formula  case  functional  remark  result
AlCl2* → AlCl* + Cl* on the Al-terminated RuAl(100) surface  -  RPBE//rev-vdW-DF2  -  E_a from the adsorbed reactant 0.41 eV
a-Ta2O5 with a surface OH coverage of 4.7 per nm²  reaction Ru(EtCp)(dmpd) → Ru(EtCp)* + dmpd* (Ru(EtCp)(dmpd) = (2,4-dimethylpentadienyl)(ethylcyclopentadienyl)ruthenium), at a gas pressure of 10 Pa, in a 1.27 nm² simulation cell  transition-state theory on HSE06-D3(BJ)//r²SCAN+rVV10  r2SCAN+rVV10 missed its lab check on sticking probabilities; a lower path may exist; one patch of a glass that a learned potential made; the product can fall back, so it assumes a further step that takes 1 s; the slab has a lower form; with estimated vibrations  lg(r_net / s⁻¹) per site, competing pathways excluded, T = 150 °C -31.7; lg(r_net / s⁻¹) per site, competing pathways excluded, T = 250 °C -25.6; lg(r_net / s⁻¹) per site, competing pathways excluded, T = 350 °C -23.2; lg(r_net / s⁻¹) per site, competing pathways excluded, T = 450 °C -21.9